8H-CSi, (10-10) face, half a plane of Si<sub>2</sub>C<sub>2</sub> termination above Si<sub>3</sub>C<sub>3</sub>; r2SCAN meta-GGA; surface energy 3.68 J/m2; vs lab value: CSi (phase not stated): mean surface energy = 2.8 J/m² (ceramic)
monoclinic BiF<sub>3</sub>N<sub>2</sub> [P2<sub>1</sub>/m, #11], (001) face, N termination above N and 2 F; r²SCAN+rVV10; surface energy 0.13 J/m2
PrRh2P2 [P4/nmm], (101) surface, ending in P over Rh; r2SCAN meta-GGA; surface energy 1.13 J/m2
K3NpO4(OH)2·2H2O [P21/c], (010) surface, ending in H over KO; r2SCAN meta-GGA; surface energy 0.26 J/m2